First-principles data

LAK on r2SCAN geometries gives Te-doped AlAs (F-43m, 3.4×10²⁰ cm⁻³, 1.56% of As sites substituted) (periodic array of neutral dopants, at the undoped r2SCAN lattice, no spin-orbit coupling) (remark: not checked against measurements) a doping-induced energy shift of the bottom level of the split CB edge manifold of -0.086 eV, a spectral weight of the lowest level formed by splitting of the conduction band edge Ec of 33 %, a conduction band edge shift ΔEc on doping (second-lowest split level) of 0.000 eV and a fraction of conduction-band-edge spectral weight in the second lowest of the split levels of 67 %.
r2SCAN + Landauer transport predicts that magnesium at the Σ13 (510) symmetric tilt boundary about the [001] axis in fcc copper (substituting for Cu, 3.07 solute atoms per nm²) (remark: this method missed its lab check on pure metals' clean boundaries; may not be converged) has a ΔγGB (specific resistance change from the clean GB) of 0.015 fΩ m², a resistance-area product of 0.127 fΩ m², an average probability of electron reflection of 12.5 % and a specific Landauer conductance (per unit area) of 0.9882 ×10¹⁵ S/m².
r2SCAN ΔSCF predicts that an O atom (neighbours Ga at 1.87 Å (which has 4 O), In at 2.14 Å (6 O), In at 2.24 Å (5 O), In at 2.32 Å (4 O); 2.65 Å from the defect) at an O vacancy with one H 2.9 Å away (charge -1; as H on metal; the missing O was bonded to 2 In, 1 Ga and 1 Zn; the metals nearest to the vacant site are Ga at 1.6 Å, In at 1.9 Å, Zn at 2.3 Å, In at 2.3 Å and Zn at 3.0 Å) in amorphous In-Ga-Zn oxide (In:Ga:Zn = 2:1:1) (remark: not checked against measurements; a learned potential made the glass; it may ionize in a larger cell; metals trap two of the electrons, and in HSE06 such forms are almost never as stable as charge +1; without the cell's charged background, about 0.2 eV higher per unit of positive charge) has an O 1s core-level binding energy shift relative to the O average in the defect-free film of -0.33 eV.
HSE06 hybrid DFT predicts that C on Si's site next to interstitial F in diamond cubic Si [Fd-3m] (net spin 1 μB at charge 0 and 0 μB at charge -1, in a metastable form at charge -1) (remark: one charge is never the lowest (negative U); one charge would lose its carrier to a band; such barriers missed their lab check, and real ones can be far lower) has an electron capture barrier Eb (classical, CCD, initial charge state q = 0) of 0.11 eV.